We ran RPBE//r2SCAN+rVV10 on the etch step Br2(g) → Br (on 1 O) + Br (on 2 Zr), with the surface's O-Zr and Zr-O formed, and O-Zr and Zr-O parted (Br2 breaking its Br-Br bond) on clean monoclinic ZrO2(001) surface (1.07 nm² cell) (remark: not checked against measurements; a higher saddle may lie on the way; the saddle covers only a later part of the step; the saddle covers only part of the step; the saddle may be that of another motion; the surface is metastable, as it has a lower form) and found that its reverse reaction barrier is 0.37 eV.